Compound & Symmetry & Case & Functional & Calculated band gap [eV] & experiment \\
\hline
Sn$_{3}$GaSc$_{2}$ & #141 & - & r²SCAN+D3(BJ) & 0.00 & - \\
BeSrAsH(11$\bar{2}$0) slab & #156 & 4.0 Å film & DFT (r2SCAN) & 1.94 & - \\
MnP-type zirconium monotelluride(110) slab & - & 8.3 Å film & r²SCAN+D3(BJ)-ATM+SOC & 0.00 & - \\
epsilon-ditungsten carbide(11$\bar{2}$0) slab & - & 5.2 Å film & hybrid DFT (HSE06) & 0.00 & bulk W2C (orthorhombic, Pbcn): band gap = 0 eV (metallic, no gap) \\